Simulation summary

With DFT (r2SCAN), we obtain for VCrRh2 in I4/mmm a bulk modulus of 203 GPa. Calculations on rock salt lithium bromide with r2SCAN+rVV10 yield a bulk modulus of 30 GPa. Experimentally, LiBr (Fm-3m) has a bulk modulus of 24.27 GPa (NaCl structure, Murnaghan fit to 45 kbar, piston displacement compression). Calculations on iron orthotitanate in C2/m, #12 with r2SCAN+U yield a bulk modulus of 175 GPa. In experiments on Fe2TiO4 (spinel, Fd-3m), the bulk modulus is 121 GPa. With DFT (r2SCAN), we obtain for FeCo4Pt in P-6 a bulk modulus of 204 GPa. Calculations on trivanadium heptoxide in C2/c, #15 with r2SCAN+U yield a bulk modulus of 83 GPa. Calculations on MgMnSn in P4/nmm, #129 with DFT (r2SCAN) yield a bulk modulus of 54 GPa. With DFT-PBEsol, we obtain for Mn2MoGe in Fm-3m, #225 a bulk modulus of 268 GPa. With DFT (r2SCAN), we obtain for TaNb3Be4B4 in P42cm a bulk modulus of 240 GPa. With DFT (r2SCAN), we obtain for Mn2GeC in P63/mmc, #194 a bulk modulus of 167 GPa. With r2SCAN+U, we obtain for CuMn2O3 in C2/m, #12 a bulk modulus of 132 GPa. Calculations on Li2Cu4AuAsCl in P4/nmm with DFT (r2SCAN) yield a bulk modulus of 63 GPa. With DFT (r2SCAN), we obtain for Cs2(H3PO4)(SeO4) in P21/c, #14 a bulk modulus of 21 GPa. Calculations on LiMn4Ir2Pt5 in P4/mmm, #123 with DFT (r2SCAN) yield a bulk modulus of 189 GPa. With DFT (r2SCAN), we obtain for NaInGe in P4/nmm a bulk modulus of 33 GPa. With r2SCAN+rVV10, we obtain for bismuth in P-3m1, #164 a bulk modulus of 21 GPa. Experimentally, Bi (R-3m) has a bulk modulus of 31.5 GPa (298 K, isothermal). Calculations on Mg2ZnO3 in Immm, #71 with DFT (r2SCAN) yield a bulk modulus of 175 GPa.